Calculated properties

PBE0 predicts that In3Al2P3As2 (R3m, rhombohedral) (remark: without LO-TO splitting) has a highest optical phonon frequency at Γ of 443 cm⁻¹.
DFT (PBEsol) gives MgIn2Te4 (I4/m, tetragonal) (remark: without LO-TO splitting) a highest optical phonon frequency at Γ of 224 cm⁻¹.
DFT (PBEsol) predicts that Ir2Rh3Al5 (P4/mmm, tetragonal) (remark: without LO-TO splitting) has a highest optical phonon frequency at Γ of 422 cm⁻¹.
DFT (r2SCAN) predicts that Na2Cu2SSe (Amm2, orthorhombic) (remark: without LO-TO splitting) has a highest optical phonon frequency at Γ of 421 cm⁻¹.
DFT-LDA predicts that ordered PbS0.5Se0.5 (I41/amd, tetragonal) (at a pressure of 3 GPa) (remark: without LO-TO splitting) has a highest optical phonon frequency at Γ of 207 cm⁻¹.
DFT (r2SCAN) predicts that Zn4SnSSe4 (R3m, rhombohedral) (remark: without LO-TO splitting) has a highest optical phonon frequency at Γ of 224 cm⁻¹.
DFT (PBEsol) gives Cd2MgS3 (P63mc) (remark: without LO-TO splitting) a highest optical phonon frequency at Γ of 377 cm⁻¹.
SevenNet-l3i5+D3(BJ) (machine-learned potential) gives CdHgSeTe (R3m, rhombohedral) ((0001)-plane biaxial strain: +1%) (remark: without LO-TO splitting) a highest optical phonon frequency at Γ of 165 cm⁻¹.
SevenNet-0 (machine-learned potential) predicts that NiPt (Pm-3m, cubic) (lattice fixed to that of NiAl) (remark: without LO-TO splitting) has a highest optical phonon frequency at Γ of 197 cm⁻¹.
DFT (PBEsol) predicts that ordered Mg0.5Zn0.5O (C222, orthorhombic) (remark: without LO-TO splitting) has a highest optical phonon frequency at Γ of 581 cm⁻¹.
DFT (r2SCAN) gives Hf4RhZn (P4/mmm) (+2% biaxial strain in the (001) plane) (remark: without LO-TO splitting) a highest optical phonon frequency at Γ of 175 cm⁻¹.
optB88-vdW gives Ca2BiCl (R-3m) (remark: without LO-TO splitting) a highest optical phonon frequency at Γ of 199 cm⁻¹.
DFT (PBEsol) gives AuAl (Pm-3m) (remark: without LO-TO splitting) a highest optical phonon frequency at Γ of 161 cm⁻¹.
PET-MAD-S 1.6 (machine-learned potential) predicts that In4AlPSb4 (R3m) (on the lattice of Ga4AlPSb4) (remark: without LO-TO splitting) has a highest optical phonon frequency at Γ of 368 cm⁻¹.
DFT (r2SCAN) gives NaYO2 (P63/mmc) (-2% uniaxial strain along [11-20]) (remark: without LO-TO splitting) a highest optical phonon frequency at Γ of 542 cm⁻¹.
DFT (PBEsol) predicts that Sr4Te2BrCl3 (Cm, monoclinic) (remark: without LO-TO splitting) has a highest optical phonon frequency at Γ of 182 cm⁻¹.